Crystal	Space group	Theory	Volume [Å³/atom]
perovskite BaZrS3	Pnma	r²SCAN	25.1